DFT results

* low-density a-InGaZnO4 model with ρ = 5.53 g·cm⁻³, O atom (bonded to 2 In, 1 Ga and 1 Zn; 3.96 Å from the defect) at interstitial H (charge -1; as a hydroxyl; nearest metals Ga at 2.4 Å, In at 2.6 Å, In at 2.7 Å, Ga at 2.7 Å and Ga at 2.9 Å): HSE06 on r²SCAN geometries (remark: such values missed their lab check; a learned potential made the glass; metals trap two of the electrons, and in HSE06 such forms are almost never as stable as charge +1) quadrupole coupling C_Q of ¹⁷O -3.03 MHz
* Ge(001)-(2×1):Cl, reaction H2(g) + Cl* → H* + HCl(g) (exchange with a surface group; the two bonds swap partners) at a surface Sn atom next to Ge, in-plane supercell area 2.56 nm²: transition-state theory on ωB97M-V//r²SCAN+rVV10 with a CCSD(T) cluster correction (remark: not checked against measurements) log10 of the rate of crossing the barrier in s⁻¹ (from the gas at 1 Torr, per free site, 300 °C) -12.9, log10 of the rate of crossing the barrier in s⁻¹ (from the gas at 1 Torr, per free site, 400 °C) -10.4, log10 of the rate of crossing the barrier in s⁻¹ (from the gas at 1 Torr, per free site, 500 °C) -8.5